Simulation summary

Q: What does r2SCAN+rVV10 give for Hf adatom on freestanding h-BN (monolayer) with a four-atom pore, made by removing one N and its three neighbours, with each of the 6 rim atoms capped by a single H (at the highest point of the minimum-energy path through the sheet)?
A: The shortest Hf-B distance is 2.74 Å and the deformation energy of the sheet is 2.11 eV.